Simulation summary

## ordered Sn0.5Ge0.5O2 in P21/c
PET-OMat-S (machine-learned potential) results
atomic volume: 11.1 A^3/atom

## delafossite PdCoO2 in R-3m, at a pressure of 6 GPa
optB88-vdW results
atomic volume: 10.3 A^3/atom

## TaNbO5 in I4mm, at a pressure of 8 GPa
DFT (PBE) results
atomic volume: 18.2 A^3/atom

## Fe3Co5 in Pmm2
DFT (PBE) results
atomic volume: 11.3 A^3/atom